orthorhombic intermetallic WNiRu (Amm2) by r2SCAN meta-GGA -> density 14.36 g/cm³, energy above competing phases 9 meV/atom, cohesive energy 6.35 eV/atom, states at Fermi level 0.57 per eV per atom